DFT results

Within r2SCAN, the cobalt fluoride Co2F7 (P21, monoclinic) is found to have a maximum local moment m_max of 2.85 μB, a magnetization of 0.00 T and a ferromagnetic stabilization energy relative to the lowest competing magnetic order of -15 meV per magnetic atom.

CaS2O6 (R-3m) was studied in r2SCAN, where its theoretical density equals 2.11 g/cm3, its energy relative to competing phases equals 44 meV per atom and its cohesive energy of the solid equals 4.69 eV per atom.